Simulation summary

| Formula | Space group | Method | Result |
|---|---|---|---|
| tetragonal W8Fe | I4/mmm | r2SCAN | states at Fermi level with spin-orbit coupling 0.33 per eV per atom; cohesive energy with spin-orbit coupling 7.17 eV/atom |
| trigonal Rh2Ir2Pt | P-3m1 | r2SCAN | states at Fermi level with spin-orbit coupling 1.49 per eV per atom; cohesive energy with spin-orbit coupling 5.68 eV/atom |
| hexagonal ZrRhIr | P63/mmc | r2SCAN | states at Fermi level with spin-orbit coupling 0.55 per eV per atom; cohesive energy with spin-orbit coupling 6.53 eV/atom |
| orthorhombic Ta5Au | Cmmm | r2SCAN | states at Fermi level with spin-orbit coupling 0.84 per eV per atom |
| La3Pd2PtSn3 | P-62m | r2SCAN | states at Fermi level with spin-orbit coupling 0.24 per eV per atom |
| tetragonal Ti2MnIr2CuGa2 | P-4m2 | r2SCAN | states at Fermi level with spin-orbit coupling 0.29 per eV per atom |
| monoclinic La2Pt6As | C2/m | r2SCAN | states at Fermi level with spin-orbit coupling 0.40 per eV per atom |
| tetragonal Mg6Pd2Au | P42/mnm | r2SCAN | states at Fermi level with spin-orbit coupling 0.28 per eV per atom |
| La2Ni4PdSb3 | P-4m2 | r2SCAN | states at Fermi level with spin-orbit coupling 0.64 per eV per atom |
| tetragonal HfPdPtAu | I-4m2 | r2SCAN | states at Fermi level with spin-orbit coupling 0.28 per eV per atom |
| rhombohedral Zr2Au2Zn15 | R-3m | r2SCAN | states at Fermi level with spin-orbit coupling 0.26 per eV per atom |
| tetragonal V4AlSn | P4/mmm | r2SCAN | states at Fermi level with spin-orbit coupling 0.93 per eV per atom |
| monoclinic BaIr2In8 | C2/m | r2SCAN | states at Fermi level with spin-orbit coupling 0.30 per eV per atom |
| monoclinic Li3Cr2HfS6 | C2/m | r2SCAN | states at Fermi level with spin-orbit coupling 0.42 per eV per atom; cohesive energy with spin-orbit coupling 4.36 eV/atom |
| monoclinic La2PtAu | P21/m | r2SCAN | states at Fermi level with spin-orbit coupling 0.74 per eV per atom |
| monoclinic Ca3Gd2Sb3O14 | C2/m | r2SCAN | states at Fermi level with spin-orbit coupling 0.32 per eV per atom |